monoclinic HfO2 (space group P21/c), Ba on Hf's site next to S on O's site, charge 0, on the O site with 3 Hf at 2.04 to 2.14 Å, atom: O with 2 Hf at 1.99 to 2.02 Å and 1 Ba at 2.62 Å, 2.6 Å from the defect / r2SCAN / net Bader charge on O in the ground state -1.28 e / Δq_Bader(O) relative to the pristine bulk 0.01 e
(101)-oriented α-cristobalite SiO₂ with a single-silanol surface concentration of 4.9 × 10¹⁴ cm⁻², surface O atom (bonded to Si, and to Ga of the adsorbate; 0.3 Å below the adsorbate-free surface's top heavy atom) beside the adsorbed product of the step O-Ga(NMe2)2* + H → O-Ga(NMe2)(NMeCH2)* + H2 (earlier: Ga(NMe2)3 monomer binds at O-H and loses NMe2 as HNMe2), surface coverage 0.61 nm⁻² / r2SCAN on r2SCAN+rVV10 geometries (remark: the product may have lower forms) / O Bader charge (ground state) -1.48 e / Bader atomic charge q(O) in the core-hole final state, hole charge counted -0.83 e
hydroxylated monoclinic ZrO2(-111), with 4.5 bridging OH per nm², O atom (bonded to C and Hf, and to Zr of the surface; one of 2 alike) of intact adsorbed Hf(OMe)4, coverage 0.75 per nm² / r2SCAN on r2SCAN+rVV10 geometries (remark: a bond of the surface opens) / O Bader charge (ground state) -1.25 e / Bader atomic charge q(O) in the core-hole final state, hole charge counted -0.74 e / adsorbate Bader electron gain in the core-hole state (overstates charge transfer) 0.19 / peak-to-peak variation of the initial-state oxygen 1s shift among like atoms 0.06 eV
A-type La₂O₃, yttrium–hafnium complex (Y_La–Hf_La), +1 charge state, on the oxygen site with 4 lanthanum neighbors between 2.37 and 2.45 Å / r2SCAN / net Bader charge of one oxygen atom located 1.3 Å from the centre of the defect -1.37 e / mean Bader charge per atom for 2 O atoms lying 2.2 Å from the defect center -1.38 e / mean Bader charge per atom for 2 O atoms lying 2.6 Å from the defect center -1.42 e / net Bader charge of one oxygen atom located 2.9 Å from the centre of the defect -1.35 e / net Bader charge of one lanthanum atom located 3.1 Å from the centre of the defect 2.09 e / net Bader charge of one oxygen atom located 3.1 Å from the centre of the defect -1.41 e
clean wurtzite ZnO(10-10), O atom (in C5HF6O2; bonded to C, and to Zn of the surface; one of 2 alike) of reacted hexafluoroacetylacetone (enol) (split into C5HF6O2 (on Zn) and H (on O)), surface coverage 0.75 nm⁻² / r2SCAN on r2SCAN+rVV10 geometries (remark: other products may be lower) / O Bader charge (ground state) -1.19 e / Bader atomic charge q(O) in the core-hole final state, hole charge counted -0.72 e / adsorbate Bader electron gain in the core-hole state (overstates charge transfer) 0.22 / peak-to-peak variation of the initial-state oxygen 1s shift among like atoms 0.05 eV